First-principles data

formula; system; method; remark; oxygen K-edge absorption threshold shift ΔE relative to the same atom in the absence of the defect [eV]; O K-edge XAS spectral centroid relative to that of the same atom in the absence of the defect [eV]
amorphous In-Zn mixed oxide with a molar In-to-Zn ratio of 5:1; "O atom (neighbours Zn at 2.03 Å (which has 4 O), In at 2.15 Å (5 O), In at 2.28 Å (5 O), In at 2.32 Å (5 O); 2.6 Å from the defect) at an O vacancy (charge +2; the missing O was bonded to 4 In and 1 Zn; nearest metals Zn at 2.2 Å, In at 2.5 Å, In at 2.6 Å, In at 2.7 Å and In at 2.8 Å)"; r2SCAN with half a core hole; "such values missed their lab check; a learned potential made the glass"; -0.19; -0.02
amorphous In-Zn mixed oxide with a molar In-to-Zn ratio of 1:1; "O atom (neighbours Zn at 1.95 Å (which has 4 O), Zn at 1.96 Å (4 O), In at 2.10 Å (3 O), In at 2.51 Å (5 O); 2.86 Å from the defect) at an O vacancy (charge 0; the missing O was bonded to 1 In and 2 Zn; nearest metals In at 1.2 Å, Zn at 1.8 Å, Zn at 1.8 Å, In at 3.4 Å and Zn at 3.5 Å)"; LAK with a full core hole on r2SCAN geometries; "such values missed their lab check; a learned potential made the glass"; 0.28; -0.14
amorphous In-Zn mixed oxide with a molar In-to-Zn ratio of 1:3; "O atom (neighbours Zn at 1.81 Å (which has 3 O), Zn at 1.88 Å (4 O), Zn at 2.06 Å (4 O), Zn at 2.07 Å (4 O); 2.76 Å from the defect) at an O vacancy (charge +2; the missing O was bonded to 1 In and 3 Zn; nearest metals Zn at 2.4 Å, In at 2.4 Å, Zn at 2.5 Å, Zn at 2.7 Å and Zn at 2.9 Å)"; LAK with a full core hole on r2SCAN geometries; "such values missed their lab check; a learned potential made the glass"; -0.89; -0.12
amorphous In-Ga mixed oxide with a molar In-to-Ga ratio of 1:5; "O atom (of a hydroxyl; neighbours Ga at 2.00 Å (which has 5 O), In at 2.23 Å (6 O), Ga at 2.26 Å (6 O); H at 0.981 Å; 0.98 Å from the defect) at interstitial H (charge +1; as a hydroxyl; nearest metals Ga at 2.4 Å, Ga at 2.6 Å, Ga at 2.7 Å, In at 2.8 Å and In at 2.9 Å)"; r2SCAN with half a core hole; "such values missed their lab check; a learned potential made the glass"; 1.86; 1.09
amorphous Ga-Zn oxide (Ga:Zn = 2:1); "O atom (neighbours Ga at 1.85 Å (which has 4 O), Ga at 1.88 Å (5 O), Ga at 1.93 Å (4 O); 2.61 Å from the defect) at an O vacancy (charge 0; the missing O was bonded to 2 Ga and 1 Zn; nearest metals Ga at 1.4 Å, Zn at 1.7 Å, Ga at 1.8 Å, Zn at 3.3 Å and Ga at 3.5 Å)"; r2SCAN with half a core hole; "such values missed their lab check; a learned potential made the glass"; -1.01; -0.22
a-InGaZnO (In:Ga:Zn = 2:3:1); "O atom (of a hydroxyl; neighbours In at 2.09 Å (which has 6 O), Ga at 2.15 Å (5 O), In at 2.29 Å (6 O); H at 0.978 Å; 0.98 Å from the defect) at interstitial H (charge +1; as a hydroxyl; nearest metals Ga at 2.5 Å, In at 2.6 Å, Ga at 2.7 Å, In at 2.9 Å and Ga at 2.9 Å)"; r2SCAN with a full core hole; "such values missed their lab check; a learned potential made the glass"; 1.52; 1.15
a-InGaZnO (In:Ga:Zn = 3:1:2); "O atom (of a hydroxyl; neighbours Zn at 1.88 Å (which has 4 O), Zn at 1.97 Å (5 O); H at 0.972 Å; 0.97 Å from the defect) at interstitial H (charge +1; as a hydroxyl; nearest metals Zn at 2.3 Å, Zn at 2.5 Å, Zn at 2.8 Å, Ga at 3.1 Å and Zn at 3.1 Å)"; LAK with a full core hole on r2SCAN geometries; "such values missed their lab check; a learned potential made the glass"; 2.51; 1.09
amorphous Ga-Zn mixed oxide with a molar Ga-to-Zn ratio of 1:1; "O atom (of a hydroxyl; neighbours Ga at 1.85 Å (which has 4 O), Zn at 1.97 Å (4 O); H at 0.984 Å; 0.98 Å from the defect) at interstitial H (charge +1; as a hydroxyl; nearest metals Ga at 2.4 Å, Zn at 2.5 Å, Ga at 2.6 Å, Zn at 3.1 Å and Zn at 3.1 Å)"; LAK with a full core hole on r2SCAN geometries; "such values missed their lab check; a learned potential made the glass; includes a lasting rearrangement of the glass"; 1.21; 0.97